Calculated properties

- Cr2Mn3Al (space group P4/mmm), at 10 GPa: DFT (r2SCAN) (remark: without LO-TO splitting) top optical phonon 418 cm⁻¹
- SnSTe (space group I212121), [100] axis strained uniaxially by -3%: PBEsol+D3 (remark: doubtful: it relaxed to a cell whose proportions differ from the given one's by over 8%) energy relative to the unstrained cell 2.483 meV/atom, uniaxial stress, positive in tension -0.831 GPa